First-principles data

formula	system	method	remark	result
free-standing (100) slab of nonpolar orthorhombic (Pbcn) ZrO2 with 2 cation layers	clean slab, indexed to a 5.0 × 5.6 × 5.2 Å bulk cell	r2SCAN+rVV10	not checked against measurements; the Pbcn crystal isn't quite a minimum; the film left that phase as it relaxed, and what it became depends on the search	spacing between cation layers 1 and 2 (counted from the surface, mean of both faces) 2.749 Å
substrate-free HfO2 film 8 cation layers thick, cut parallel to the (111) plane of the monoclinic P21/c crystal	clean slab	r2SCAN+rVV10	not checked against measurements	spacing between cation layers 1 and 2 (counted from the surface, mean of both faces) 2.804 Å; spacing between cation layers 2 and 3 (counted from the surface, mean of both faces) 2.815 Å; spacing between cation layers 3 and 4 (counted from the surface, mean of both faces) 2.812 Å; spacing between cation layers 4 and 5 (counted from the surface, mean of both faces) 2.811 Å
free-standing Hf0.5Zr0.5O2 slab (parent phase: polar orthorhombic Pca21, orientation: (011), cation layers: 8)	polar axis: c, ordering: alternate Hf/Zr planes, supercell: 1×2, O²⁻ transferred from negative to positive face: 1 per 75 Å²	r2SCAN+rVV10	not checked against measurements	spacing between cation layers 1 and 2 (counted from the polarization's positive face) 1.481 Å; spacing between cation layers 2 and 3 (counted from the polarization's positive face) 1.884 Å; spacing between cation layers 3 and 4 (counted from the polarization's positive face) 1.735 Å; spacing between cation layers 4 and 5 (counted from the polarization's positive face) 1.818 Å; spacing between cation layers 5 and 6 (counted from the polarization's positive face) 1.743 Å; spacing between cation layers 6 and 7 (counted from the polarization's positive face) 1.885 Å